crystal & symmetry & functional & result \\
\hline
barium manganate(V) (Ba₃Mn₂O₈) & R3̄m & hybrid DFT (HSE06) & maximum magnetic moment on an individual atom 1.52 μ_B; magnetic polarization J 0.00 T; ferromagnetic stabilization energy relative to the lowest competing magnetic order -2 meV per magnetic atom \\
Mg₂CoCr₃S₈ & R3̄m & DFT (r2SCAN) & net magnetic moment μ 0.0 Bohr magnetons per atom \\
antiperovskite Mn₃SnN & Pm3̄m & DFT (r2SCAN) & modulus of elasticity in shear 59 GPa; Young modulus 145 GPa \\
ZnNi9O10 & P-1 & hybrid DFT (HSE06) & E (HSE06) 267 GPa; shear modulus calculated with the HSE06 hybrid functional 104 GPa; Heyd–Scuseria–Ernzerhof (HSE06) bulk modulus B 209 GPa; acoustic impedance Z 48.71 MRayl \\